DFT results

An H atom (neighbours Zn at 1.64 Å (which has 3 O), Zn at 1.73 Å (4 O); nearest O at 2.68 and 2.73 Å) at an O vacancy holding one H (charge 0; as H on metal; the missing O was bonded to 4 Zn; nearest metals Zn at 1.5 Å, Zn at 2.3 Å, Zn at 2.9 Å, Zn at 3.1 Å and Zn at 3.2 Å) in a-In–Ga–Zn–O with cation ratio In:Ga:Zn = 1:1:4 was studied in LAK on r2SCAN geometries (remark: a learned potential made the glass; it may ionize in a larger cell; this form is never the stable one in HSE06), where its Ns↑ − Ns↓ in the atom's PAW sphere equals 0.006 electrons.

cyclo[CH(SiI)CHCHCHCH]* → cyclo[CH(Si)CHCHCHCH]* + I* on Si-terminated PtSi(011) (b < a < c) was studied in harmonic transition-state theory on r2SCAN+rVV10//rev-vdW-DF2 (remark: the same calculation in rev-vdW-DF2 missed its lab check on barriers; the saddle has no imaginary mode on a rigid slab), where its 200 °C forward rate constant, log10(k/s⁻¹) equals 7.4, its 300 °C forward rate constant, log10(k/s⁻¹) equals 8.3, its 400 °C forward rate constant, log10(k/s⁻¹) equals 9.0 and its log10 of the backward rate constant in site⁻¹ s⁻¹ at 300 °C and unit coverages equals 6.0.

Within rev-vdW-DF2, decomposition of adsorbed CHCHCHCHCCHC to adsorbed CHCHCCHC and adsorbed C₂H₂ on the Rh(111) surface is found to have a r‡(C–C), breaking bond of 1.99 Å, a ν_imag of the transition state (magnitude, slab frozen) of 485 cm-1, a net Bader charge of the adsorbate at the transition state of -0.86 e and a zero-point energy correction to the forward activation energy of -0.07 eV.

Within PBEsol + Kubo-Greenwood, Rh randomly substituted for Al in rhodium aluminide in Pm-3m, #221 (24% of Al sites, equivalent to 11.8 per 100 total lattice sites, no thermal vibrations, isotropic average) (remark: not checked against measurements; a cell changed shape, which a film might not allow) is found to have a residual electrical resistivity of 159 μΩ·cm and a concentration-normalised residual resistivity of the defects of 13 μΩ cm per % of sites.

Within RPBE on rescaled rev-vdW-DF2 geometries, Ni in place of one Cu atom 1.2 Å below the Cu(110) surface (remark: the same calculation in rev-vdW-DF2 missed its lab check on pure metals) is found to have a substitution energy relative to bulk Cu and ferromagnetic bulk Ni of 0.05 eV and an energy of the impurity at this site relative to the same kind of site 3.7 Å deep (negative means more stable here) of 0.08 eV.

Within r2SCAN+rVV10, a C atom (in C2H11AlHfN3; bonded to 3 H and Al; C-Al 1.97 Å) of the adsorbed product of the step Hf-N-H* + AlMe3 → Hf-N-AlMe2* + CH4 (earlier: HfCl4 binds at N-H and loses Cl as HCl, then NH3 replaces the grafted group's Cl with NH2, releasing HCl (three times)) on (0001)-oriented β-Si₃N₄ with surface concentrations of 6.0 × 10¹⁴ NH₂/cm² and 6.0 × 10¹⁴ NH/cm² (adsorbed at an areal density of 0.67/nm²) (remark: the product may have lower forms) is found to have an interatomic distance between bonded C and H atoms of 1.10 Å and a height above the topmost non-hydrogen atom of the adsorbate-free surface of 4.5 Å.

Ru₂YSi₂ in I4/mmm, #139 (structure optimized with r2SCAN) was studied in LAK, where its ballistic conductance per unit area across the (001) plane equals 0.674 ×10¹⁵ S/m², its ballistic conductance per unit area across the (100) plane equals 0.524 ×10¹⁵ S/m², its ballistic conductance per unit area across the (110) plane equals 0.497 ×10¹⁵ S/m², its ballistic conductance per unit area across the (101) plane equals 0.553 ×10¹⁵ S/m² and its ballistic conductance per unit area across the (111) plane equals 0.502 ×10¹⁵ S/m².

Co(cyclo[C(CHCH3)CHCHCHCH]) adsorbed on Si-terminated CoSi2(111) was studied in r2SCAN+rVV10//rev-vdW-DF2 (remark: the same calculation in rev-vdW-DF2 missed its lab check), where its formation energy E_f with respect to solid cobalt and gaseous CH₄ and H₂ equals 6.31 eV.